Computed values

Calculations on a shorted capacitor of wurtzite Zn0.67Mg0.33O (0001) between Mo(110) electrodes (8 cation planes thick, ordered alloy with zigzag chains of the rarer cation, bcc Mo strained to fit the film, single domain) with r2SCAN+rVV10 (remark: not checked against measurements; the electrode is strained by up to 5.3%; an interface reacted; carriers spilled into the film in r2SCAN+rVV10, so barriers and fields reflect a pinned band edge, not the interface) yield a film-center-to-bulk ratio of out-of-plane polarization of 102 %.